compound, space group, functional, result
monoclinic Cs2K2Au2O, "C2/m, monoclinic", r2SCAN, principal EFG component V_zz at the Cs site -13.1 ×10²¹ V/m²; EFG asymmetry (Cs) 0.96; Cs quadrupolar coupling constant C_Q (absolute value) 1.09 MHz; Cs NQR frequency ν_NQR (highest line) 0.209 MHz; principal EFG component V_zz at the K site -5.38 ×10²¹ V/m²; EFG asymmetry (K) 0.04
tetragonal AcRu2Si2, "I4/mmm, tetragonal", r2SCAN, principal EFG component V_zz at the Si site 3.42 ×10²¹ V/m²; EFG asymmetry (Si) 0.00
tetragonal Cu2AlGeS4, "I-42m, tetragonal", r2SCAN, principal EFG component V_zz at the Cu site -1.26 ×10²¹ V/m²; EFG asymmetry (Cu) 0.00; Cu quadrupolar coupling constant C_Q (absolute value) 6.72 MHz; Cu NQR frequency ν_NQR (highest line) 3.36 MHz; principal EFG component V_zz at the Al site -0.40 ×10²¹ V/m²; EFG asymmetry (Al) 0.00
La5YN5, C2/m, r2SCAN, principal EFG component V_zz at the Y site -5.69 ×10²¹ V/m²; EFG asymmetry (Y) 0.68